DFT results

compound  system  functional  remark  areal density of Zr(film)–Rh(electrode) contacts [per nm²]  min. contact length (film Zr to electrode Rh) [angstrom]  average Zr–Rh contact length (Zr in the film, Rh in the electrode) [angstrom]
polar o-phase (Pca21) Hf0.5Zr0.5O2 (111) layer between two grounded Rh (111) contacts  6 cation planes thick, ordered alloy, fcc Rh strained to fit the film, abrupt single-domain model, polarization counted from cubic fluorite, with 1/2 O removed for each outermost cation at its top interface, polarized toward the top interface, at the interface that the polarization points toward  r2SCAN+rVV10  not checked against measurements  15.5  2.58  3.00